First-principles data

the reaction CH3CH2CH* → CH3CH2C* + H* on Ru(10-15); rev-vdW-DF2; r(C···H) of the scissile bond in the transition structure 1.57 Å; abs(ν_imag) at the TS, rigid slab 671 cm-1; q_Bader(ads) at the TS -0.41 e; ZPE correction to the forward barrier -0.11 eV